Calculated properties

With HSE06, we obtain for the Al_{Zr}–Cl_{O} complex in baddeleyite (zirconium oxide) (charge -1, spin 1/2, on the O site with 3 Zr at a mean 2.09 Å, about C1 symmetry, nucleus: Cl with 1 Al at 2.33 Å and 2 Zr at 2.52 to 2.53 Å, part of the defect, 2.52 Å from the atom with the most spin) (remark: the isotropic part lacks core polarization; in a test radical the isotropic part was over 25% off the all-electron value) a smallest-magnitude principal component of A(³⁵Cl) of 0.69 MHz, a principal component of A(³⁵Cl) with the second-largest magnitude of -0.83 MHz and a ³⁵Cl principal hyperfine coupling constant of largest magnitude of -1.27 MHz.